We ran DFT (r2SCAN) on a Zn atom (bonded to 4 O; 3.51 Å from the defect) at interstitial H (charge -1; as H on metal; nearest metals Ga at 1.6 Å, Ga at 1.8 Å, Ga at 2.6 Å, Zn at 2.7 Å and Zn at 3.4 Å) in underdense amorphous InGaZnO4 of density 5.24 g/cm³ (remark: not checked against measurements; a learned potential made the glass; usually not the lowest form at this charge; without the cell's charged background, about 0.2 eV higher per unit of positive charge; with the core hole its sign may differ) and found that its initial-state Zn 1s binding-energy shift (relative to its element's mean in the defect-free film) is 0.29 eV and its initial-state Zn 1s binding-energy shift (relative to the same atom without the defect) is -0.01 eV.